Computed values

Ge2 Ti1 (space group #139) was studied in SCAN (remark: doubtful: it includes the strain energy of another functional's geometry), where its energy relative to the Fddd structure equals 159.7 meV/atom.